Simulation summary

r2SCAN+rVV10 on r2SCAN geometries gives the recoil ejection of HfBr2 from the surface of HfO2(-111) (monoclinic), bare then modified, O ⟶ 2 Br at 3.1 nm⁻² (HfBr2 with its shared ligands kicked outward normal to the surface, its Hf bonded to 4 surface O atoms and its Br atoms making 3 bonds to surface Hf, Hf 2.50 Å under the uppermost atom, 1.31 nm², 0 K) (remark: not checked against measurements) a neutral HfBr2 removal energy at frozen geometry of 19.78 eV. ωB97X-D3(BJ) gives the reactant complex of the gas-phase abstraction Al(N(CH3)2)3 + NH2 → Al(CH3NCH2)(N(CH3)2)2 + NH3 (doublet spin state) a C–H distance (bond broken in the reaction) of 1.10 Å, a Mayer bond order for the carbon–hydrogen bond that undergoes cleavage in the reaction of 0.94, a separation of the nitrogen and hydrogen atoms between which the reaction forms a bond of 2.81 Å and a bond order (Mayer) of the N–H bond formed on going from reactants to products of 0.00. rev-vdW-DF2 predicts that the elementary step *SiH3Cl → *SiH3 + *Cl on Si-terminated C54-TiSi2(111) in the presence of 4.4 preadsorbed CH3CH(CH3)O per nm² (surface cell area 1.36 nm²) (remark: this method missed its lab check on clean surfaces' barriers; the surface itself rearranges; the layer rearranges into a lower form than its reference; an adsorbed state may be short-lived; the layer has a lower arrangement that the search missed; the saddle has no imaginary mode on a rigid slab; counts from the reactant's rearranged layer; the top may be too high, as its layer is in a higher form than the reactant's; the search may have missed a lower arrangement of the layer; further bonds break past the saddle) has an activation energy (E_a) relative to the adsorbed reactant state of 0.84 eV. ωB97X-D3(BJ) predicts that the gas-phase protolysis RuOF4 + HBr → RuOBrF3 + HF has a length of the newly formed Ru–Br bond in the first product of 2.34 Å, a MBO of the newly formed Ru–Br bond in product 1 of 1.09, a Hirshfeld charge of Ru in the first product of 0.88 e, a length of the newly formed H–F bond in the second product of 0.93 Å and a BO_Mayer(H–F) of the new bond in product 2 of 0.97. transition-state theory on RPBE with PBEsol's prefactor gives a F adatom on Zr(0001) (remark: the same calculation in r2SCAN+rVV10 missed its lab check on barriers; the program warned about an electronic state; the slab's magnetism may be an artefact) a hop frequency per pathway in the easiest direction at 25 °C of 1.3e+08 s⁻¹, a hop frequency per pathway in the easiest direction at 100 °C of 1.1e+09 s⁻¹, a hop frequency per pathway in the easiest direction at 250 °C of 1.2e+10 s⁻¹ and a hop frequency per pathway in the easiest direction at 400 °C of 4.6e+10 s⁻¹. r2SCAN ΔSCF on r2SCAN+rVV10 geometries gives a C atom (in a molecule with no bond to the surface; bonded to 3 H and Si; one of 2 alike) of intact adsorbed SiMe2(NMe2)2 on hydroxylated α-Al2O3(0001) surface with 15.3 bridging OH groups per nm² (surface concentration Γ = 0.73 nm⁻²) (remark: not checked against measurements) a C 1s CLS (ref.: C bonded to 3 H and 1 Si in BDMADMS gas) of -0.65 eV, an initial-state C 1s binding-energy shift vs. C bound to 3 H and Si in gas-phase bis(dimethylamino)dimethylsilane of 0.13 eV and a C 1s final-state shift referenced to C bonded to 3 H and Si in the free Me2Si(NMe2)2 molecule of -0.78 eV. r2SCAN+rVV10 predicts that a free-standing (0001) film of 6 cation layers cut from wurtzite (P63mc) ZnO (2×2 cell, with 4 × (F⁻ added on the positive face and H⁺ added on the negative face) per 36 Å² cell) (remark: not checked against measurements; the relaxation didn't fully converge; unsure, as the film's gap is nearly or fully closed in r2SCAN+rVV10; without spin, though a triplet is lower in r2SCAN+rVV10; includes the effect of the field from its faces' net charge) has a slab energy in excess of the bulk crystal and free HF at 0 K, divided by the total area of both surfaces of 1.015 J/m2 and an excess energy over bulk wurtzite (space group P63mc) and isolated HF at 0 K of 191.0 meV per cation. r²SCAN gives an α-In2Se3-structured In2Te3 single layer (in a form that is polar, but stacked as AbBaC, on the polar form's lattice) (remark: not checked against measurements) a relative energy with respect to the polar structure of 9.73 meV per 5-atom cell. LAK on r2SCAN geometries gives a Ga atom (bonded to 4 O at 1.84 to 1.89 Å) (the 2nd highest in coupling of 3 such) in amorphous In-Ga oxide (In:Ga = 1:5) (defect-free, quenched sample 3) (remark: such values missed their lab check; a learned potential made the glass) a ⁷¹Ga quadrupolar coupling constant C_Q of 10.4 MHz. r2SCAN ΔSCF on HSE06 geometries gives a Hf atom (bonded to 7 O at 2.03 to 2.22 Å; 2.1 Å from the defect's centre; 6.1 Å into the amorphous HfO2 from the other interface) at an O vacancy (charge +2; 4.4 Å into the amorphous HfO2 from the interface) in a stack of amorphous HfO2 on amorphous In3GaZn2O8 (remark: atoms' shifts narrowly missed their lab check; one small model of the interface; includes a wider rearrangement of the stack; atoms move off their sites; the defect has rebonded away from its first site; the frozen core made Hf's shifts 21% too large in test molecules) a Hf 4f binding energy shift relative to the average inside the defect-free amorphous HfO2 of 0.25 eV. LC-ωPBE-D3(BJ)/SMD//B3LYP-D4 predicts that the aqueous cleavage of the Si-O bond of Si(NH2)2(OH)-OSiH3 (a cluster model of silicon oxynitride) by H3PO4 with H3O⁺ (3 further explicit waters, etchant at 1 mol/L, its parts already together, associative path) (remark: this method missed its lab check; probably overstates the barrier, as another protonated group would leave first) has a ΔG‡(25 °C, largest rise from reactants or any earlier minimum) of 48.0 kJ mol⁻¹ and a per-bond log10 TST rate (rate in s⁻¹) for 1 M preassociated etchant at T = 25 °C of 4.4. DD-r2SCAN gives Hf_Ga-Ca_Ga in beta-Ga2O3 [C2/m] (most stable geometry for each charge state) (remark: not checked against measurements) a defect relaxation volume for q = 0 of 20.5 Å3, a slope of the defect formation energy versus biaxial strain in the (001) plane (tensile positive) for charge state 0 of -366 meV/% and a slope of defect formation energy vs. axial tensile strain, uniaxial stress in the [100] direction, q = 0 of -78 meV/%.